Simulation summary

| Formula | Space group | Case | Theory | Remark | Result |
|---|---|---|---|---|---|
| CdSc₄Zr | P4/mmm | - | vdW-DF2 | - | electronic density of states near the Fermi level (within about 0.4 eV) 1.535 states/eV per atom |
| Zr₂Ta₂SiGe | Imma | (001) biaxial strain, ε∥ = +2%, ε⊥ = 0 | LDA | - | electronic density of states near the Fermi level (within about 0.4 eV) 0.478 states/eV per atom |
| Nb₄V₂Cu₃Au | Amm2 | - | r2SCAN | - | electronic density of states near the Fermi level (within about 0.4 eV) 0.649 states/eV per atom; enthalpy of mixing ΔH_mix from the I4/mmm end members Nb₂VAu₂ and Nb₂VCu₂ -1.120 meV per atom |
| SnIn4Te7 | P-3m1 | - | r2SCAN | - | electronic density of states near the Fermi level (within about 0.4 eV) 0.290 states/eV per atom |
| B2 CoGa | - | - | r²SCAN+rVV10 | - | electronic density of states near the Fermi level (within about 0.4 eV) 0.565 states/eV per atom |
| CaAg₂Se₄ | I4₁/a | - | WC | doubtful: the average over energy may be far from the value at the Fermi level itself, and can even change the other way | electronic density of states near the Fermi level (within about 0.4 eV) 0.340 states/eV per atom |
| Zr₅Al | Cmmm | - | r2SCAN | - | electronic density of states near the Fermi level (within about 0.4 eV) 1.031 states/eV per atom; max. Γ phonon freq. (computed cell) 249.6 1/cm |
| Ba₂Au | P3̄m1 | - | rVV10 | - | electronic density of states near the Fermi level (within about 0.4 eV) 0.866 states/eV per atom |
| Ba₄Sr₆PdPt | C2/m | - | r²SCAN+SOC | - | electronic density of states near the Fermi level (within about 0.4 eV) 0.965 states/eV per atom |
| HfReSn2S8 | C2/m | - | HSE06 | - | electronic density of states near the Fermi level (within about 0.4 eV) 0.326 states/eV per atom |
| CoIr₃Ni | Cm | - | r2SCAN | - | electronic density of states near the Fermi level (within about 0.4 eV) 1.044 states/eV per atom; degree of spin polarisation around EF -14.27 %; max. Γ phonon freq. (computed cell) 231.3 1/cm; maximum atom-resolved spin moment 1.913 μ_B; enthalpy of mixing ΔH_mix from the I4/m end members Ir₄Ni and Co₄Ni 11.00 meV per atom |
| Mg₂CdSc₆In₃ | C2/m | +2.4% equibiaxial strain in (100) | LDA | - | electronic density of states near the Fermi level (within about 0.4 eV) 0.872 states/eV per atom; energy difference ΔE with respect to the unstrained lattice 5.932 meV per atom; avg. in-plane stress (+ = tension) 1.333 GPa |
| V₅Co | P2/m | - | r2SCAN | - | electronic density of states near the Fermi level (within about 0.4 eV) 1.056 states/eV per atom |
| Sn₂SiC | P3m1 | - | optPBE-vdW | - | electronic density of states near the Fermi level (within about 0.4 eV) 0.195 states/eV per atom |
| HfTi₂Ir₉ | P3̄m1 | - | LDA | - | electronic density of states near the Fermi level (within about 0.4 eV) 0.677 states/eV per atom; enthalpy of mixing ΔH_mix from the Pm3̄m end members TiIr₃ and HfIr₃ 10.08 meV per atom |
| Pt₈NiAg | P2/m | - | PBEsol+SOC | - | electronic density of states near the Fermi level (within about 0.4 eV) 1.318 states/eV per atom; maximum atom-resolved spin moment 0.580 μ_B; largest orbital moment magnitude on any atom 0.030 μ_B; enthalpy of mixing ΔH_mix from the R3̄m end members Pt₄Ni and Pt₄Ag 26.01 meV per atom |
| Au₃Pd | Fmmm | - | HISS | - | electronic density of states near the Fermi level (within about 0.4 eV) 0.217 states/eV per atom |
| Y3Ag2Al | P4/mmm | - | SCAN+rVV10 | - | electronic density of states near the Fermi level (within about 0.4 eV) 0.561 states/eV per atom |
| Cu3AuIn8 | Pm-3m | - | rMS-RPBEl | - | electronic density of states near the Fermi level (within about 0.4 eV) 0.318 states/eV per atom |
| Zr₄CoNi | I422 | - | r2SCAN | - | electronic density of states near the Fermi level (within about 0.4 eV) 1.126 states/eV per atom; max. Γ phonon freq. (computed cell) 203.4 1/cm; enthalpy of mixing ΔH_mix from the I4/mcm end members Zr₂Co and Zr₂Ni 7.005 meV per atom |
| Nb₆Pt₃CuNi₂ | C2/m | under an applied pressure of 5 GPa | r2SCAN | - | electronic density of states near the Fermi level (within about 0.4 eV) 0.633 states/eV per atom |
| Sn₂Cd₄SeTe₅ | P3m1 | lattice fixed to that of Sn₂Ge₄SeTe₅ | r2SCAN | doubtful | electronic density of states near the Fermi level (within about 0.4 eV) 0.207 states/eV per atom |
| Nb3Pd | Cmmm | - | PBEsol | - | electronic density of states near the Fermi level (within about 0.4 eV) 0.873 states/eV per atom |
| LaCuAuGe₂ | F222 | - | optB88-vdW | - | electronic density of states near the Fermi level (within about 0.4 eV) 0.283 states/eV per atom |
| elemental iron (Fe) | Fm3̄m | - | LAK | doubtful | electronic density of states near the Fermi level (within about 0.4 eV) 1.678 states/eV per atom |
| Hf₂TaWSi₂ | P4̄m2 | - | PBEsol | - | electronic density of states near the Fermi level (within about 0.4 eV) 0.404 states/eV per atom; max. Γ phonon freq. (computed cell) 375.3 1/cm |
| W₃Zn₂CdIn₆ | Fmmm | lattice fixed to that of W₃Zn₂CdAl₆ | r²SCAN+SOC | - | electronic density of states near the Fermi level (within about 0.4 eV) 0.133 states/eV per atom |
| antiperovskite La₃AlC | - | - | OFR2 | - | electronic density of states near the Fermi level (within about 0.4 eV) 0.780 states/eV per atom |
| Ta₂CrMn₃ | R3̄m | - | PBEsol+SOC | - | electronic density of states near the Fermi level (within about 0.4 eV) 1.250 states/eV per atom; maximum atom-resolved spin moment 0.847 μ_B; largest orbital moment magnitude on any atom 0.007 μ_B |
| Sc₂NbSiO₇ | Cm | lattice fixed to that of Sc₂NbVO₇ | r2SCAN | doubtful: a missing or small moment may come from starting with too little spin, or none | electronic density of states near the Fermi level (within about 0.4 eV) 0.383 states/eV per atom |
| Ir3Co2 | I4/mmm | - | optB88-vdW | - | electronic density of states near the Fermi level (within about 0.4 eV) 1.316 states/eV per atom; degree of spin polarisation around EF -3.71 %; maximum atom-resolved spin moment 0.775 μ_B |
| Nb6Mo2WPt3 | Immm | - | r2SCAN | doubtful: the cells may differ in a second way, such as a distortion that only some of them made, so their differences needn't come from the stated change | electronic density of states near the Fermi level (within about 0.4 eV) 0.977 states/eV per atom; max. Γ phonon freq. (computed cell) 228.9 1/cm |